* B segregated at the Σ9 (221)[1-10] symmetric tilt grain boundary in bcc Mo, 0.89 nm² per solute atom: RPBE (remark: the same calculation in r2SCAN missed its lab check) minimum segregation energy over all sites, relative to an interstitial site in bulk Mo (negative if bound) -2.60 eV